Simulation summary

| crystal | symmetry | case | method | remark | result |
|---|---|---|---|---|---|
| Y2Ir4CuP3 | P-4m2 | Te(P) (4-fold site), 1 out of 12 | DFT (r2SCAN) | doubtful: the average over energy may be far from the value at the Fermi level itself, and can even change the other way | average DOS within approximately ±0.4 eV of the Fermi level 0.332 states/eV per atom |
| NbMn2 Laves phase | - | neutral Vac(Mn) (site 1 of 2), 36-atom simulation cell | DFT (r2SCAN) | - | mean radial displacement of the defect's first coordination shell (positive outward) -0.084 angstrom; largest atomic shift in the host crystal 0.085 angstrom |
| WPt3 | Pmmn | - | DFT (r2SCAN) | - | heat of formation -0.29 eV per atom |
| InAsS3 | - | two-dimensional (2D) nanosheet | DFT (LDA) | - | valence band maximum below the vacuum level 6.09 eV |
| Y2HfN3 | P-3m1 | neutral C(i), relative to the pure elements, supercell of 24 atoms | hybrid DFT (HSE06) | doubtful: it includes the strain energy of another functional's geometry | E_f 3.93 eV |
| Pt2S2SeTe | P2/m | neutral Pt-on-Te antisite, 24-atom cell | rVV10 | - | average DOS within approximately ±0.4 eV of the Fermi level 0.218 states/eV per atom |
| SrScAgSe3 | Cmcm | - | DFT (r2SCAN) | - | strong optical absorption onset E_onset at 10 μm⁻¹ 2.291 eV; reflectivity R(λ = 589 nm) 30.16 %; optical constant n at 589 nm 3.426; extinction coefficient at 589 nm 0.184; optical constant n at 193 nm 2.020; extinction coefficient at 193 nm 1.724 |
| SrPd4Al8 | C2/m | Pt(Pd), 1 out of 8 | optB88-vdW | - | average DOS within approximately ±0.4 eV of the Fermi level 0.286 states/eV per atom |
| Pt2AgCu4 | R3m | (11-20) surface, 4.0-Å-thick slab | DFT-PBEsol | - | average DOS within approximately ±0.2 eV of the Fermi level 0.736 states/eV per atom |
| Rb2Mo3As3 | P-6m2 | neutral Mo-on-As antisite (site 1 of 2), 32-atom cell | DFT (r2SCAN) | - | average DOS within approximately ±0.4 eV of the Fermi level 0.418 states/eV per atom |
| KNaCd2Sb2 | P-3m1 | Cs substituting for K, 1 in 4 | B3LYP | doubtful: it relaxed to a cell whose proportions differ from the given one's by over 8% | computed largest energy gap near the Fermi level 0.888 eV; computed energy separation between the highest filled and lowest empty states 0.888 eV |
| B5P2AsSb2 | P1 | - | DFT-PBEsol | - | bulk modulus 135 GPa |